First-principles data

- HgBe3I6 [R-3]: r2SCAN+rVV10 E_f -0.5 eV atom⁻¹
- TlSr2RuO6 [P21/c]: DFT (r2SCAN) E_f -1.9 eV atom⁻¹
- GdBiO3 [Ama2]: DFT (r2SCAN) E_f -2.5 eV atom⁻¹
- GaAlAs2O8 [P-1]: r2SCAN+rVV10 E_f -2.0 eV atom⁻¹